Calculated properties

We ran TASK on a substitutional Ti impurity at the vanadium site (Ti_V) (site 3 of 3) in V3Ba2O9 (P21, No. 4) (1-in-6 replacement) and found that its net spin moment of the cell is 1 μB and its largest spin moment on one atom is 1.091 μB.